4H-carborundum (P63mc), Rh_Si, on the hexagonal site of Si, net spin 1 μB at charge 0 and 2 μB at charge -1 | DD-r²SCAN (remark: such values missed their lab check) | Eem^vert (e⁻ capture, initial q = 0) 0.90 eV | vertical photoionization energy for electron emission from charge state -1 1.54 eV | vertical emission energy for radiative hole capture at charge state -1 1.96 eV | vertical photoionization energy for hole emission from charge state 0 2.60 eV
β-Ga2O3 (C2/m), vacancy of Ga, on the Ga site with 4 O neighbours at a mean 1.84 Å, net spin 1 μB at charge -2 and 0 μB at charge -3, in a metastable form at charge -3 | r2SCAN meta-GGA (remark: one charge is never the lowest (negative U); such energies were too low in their lab check) | Eem^vert (e⁻ capture, initial q = -2) 0.38 eV | vertical photoionization energy for electron emission from charge state -3 2.36 eV
monoclinic hafnium dioxide (P21/c), F_i, net spin 1 μB at charge 0 and 0 μB at charge -1, in a metastable form at charge 0 | HSE06 hybrid DFT (remark: such energies were too low in their lab check) | Eem^vert (e⁻ capture, initial q = 0) 2.82 eV
β-Si3N4 (P63/m), Sn on Si's site, net spin 1 μB at charge -1 and 0 μB at charge -2 | DD-r²SCAN (remark: one charge is never the lowest (negative U); it has rearranged away from the named sites; such values missed their lab check) | Eem^vert (e⁻ capture, initial q = -1) 0.13 eV | vertical photoionization energy for electron emission from charge state -2 4.29 eV | vertical emission energy for radiative hole capture at charge state -2 2.66 eV | vertical photoionization energy for hole emission from charge state -1 6.82 eV
alpha-aluminium oxide, Se_O, net spin 1 μB at charge +3 and 0 μB at charge +2, in a metastable form at charge +3 | HISS (remark: one charge is never the lowest (negative U); such values missed their lab check) | Eem^vert (e⁻ capture, initial q = +3) 6.07 eV | vertical photoionization energy for electron emission from charge state +2 9.20 eV | vertical emission energy for radiative hole capture at charge state +2 0.24 eV | vertical photoionization energy for hole emission from charge state +3 3.38 eV
GaN (gallium(III) nitride), Rh_i, net spin 1 μB at charge +2 and 2 μB at charge +1 | HSE06 hybrid DFT (remark: such energies were too low in their lab check) | Eem^vert (e⁻ capture, initial q = +2) 0.87 eV | vertical photoionization energy for electron emission from charge state +1 2.56 eV | vertical emission energy for radiative hole capture at charge state +1 0.66 eV | vertical photoionization energy for hole emission from charge state +2 2.34 eV
Ge (germanium), Vac_Ge-F_i pair, net spin 0 μB at charge +1 and 1 μB at charge 0 | HISS (remark: such values missed their lab check) | Eem^vert (e⁻ capture, initial q = +1) 0.72 eV | vertical photoionization energy for hole emission from charge state +1 0.34 eV
alpha-quartz silicon dioxide, Mg_Si-Sn_Si pair, net spin 2 μB at charge +2 and 1 μB at charge +1, in a metastable form at charge +1 | r2SCAN meta-GGA (remark: it has rearranged away from the named sites; the same atoms are lower as another defect; one charge would lose its carrier to a band; such energies were too low in their lab check) | Eem^vert (e⁻ capture, initial q = +2) 5.94 eV | vertical photoionization energy for hole emission from charge state +2 0.67 eV
HfSiO4 (I41/amd), interstitial H, net spin 1 μB at charge 0 and 0 μB at charge -1 | HISS (remark: one charge is never the lowest (negative U); such values missed their lab check) | Eem^vert (e⁻ capture, initial q = 0) 1.21 eV | vertical photoionization energy for electron emission from charge state -1 6.37 eV | vertical emission energy for radiative hole capture at charge state -1 1.84 eV | vertical photoionization energy for hole emission from charge state 0 7.00 eV
HfZrO4 (hafnium zirconate) (Pc), Ga_Hf, net spin 0 μB at charge -1 and 1 μB at charge -2 | HSE06 hybrid DFT (remark: one charge is never the lowest (negative U); the host also self-traps holes; such energies were too low in their lab check) | vertical emission energy for radiative hole capture at charge state -2 4.07 eV
diamond cubic Si (Fd-3m), Sn on Si's site next to a vacancy of Si, net spin 1 μB at charge +1 and 2 μB at charge 0 | r2SCAN meta-GGA (remark: it has rearranged away from the named sites; the spin is unsure; depends on the cell's size; such energies were too low in their lab check) | Eem^vert (e⁻ capture, initial q = +1) 0.65 eV | vertical photoionization energy for electron emission from charge state 0 0.68 eV | vertical emission energy for radiative hole capture at charge state 0 0.09 eV | vertical photoionization energy for hole emission from charge state +1 0.13 eV
baddeleyite (zirconium oxide), Os_Zr, net spin 1 μB at charge -1 and 0 μB at charge -2 | DD-r²SCAN (remark: such values missed their lab check) | Eem^vert (e⁻ capture, initial q = -1) 0.14 eV | vertical photoionization energy for electron emission from charge state -2 2.29 eV
zinc-blende GaP (F-43m), O on P's site, net spin 1 μB at charge 0 and 0 μB at charge -1 | HSE06 hybrid DFT (remark: such energies were too low in their lab check) | Eem^vert (e⁻ capture, initial q = 0) 0.32 eV | vertical photoionization energy for electron emission from charge state -1 1.81 eV | vertical emission energy for radiative hole capture at charge state -1 0.45 eV | vertical photoionization energy for hole emission from charge state 0 1.94 eV
AlN (aluminium nitride), Cd_Al, net spin 1 μB at charge 0 and 0 μB at charge -1 | HSE06 hybrid DFT (remark: such energies were too low in their lab check) | Eem^vert (e⁻ capture, initial q = 0) 3.99 eV | vertical photoionization energy for electron emission from charge state -1 5.14 eV | vertical emission energy for radiative hole capture at charge state -1 0.46 eV | vertical photoionization energy for hole emission from charge state 0 1.60 eV
InGaZnO4 (indium gallium zinc oxide) (P2/m), Co_Ga, with its cations ordered, net spin 4 μB at charge 0 and 3 μB at charge -1 | DD-r²SCAN (remark: such values missed their lab check) | Eem^vert (e⁻ capture, initial q = 0) 0.41 eV | vertical photoionization energy for electron emission from charge state -1 2.65 eV | vertical emission energy for radiative hole capture at charge state -1 1.43 eV | vertical photoionization energy for hole emission from charge state 0 3.67 eV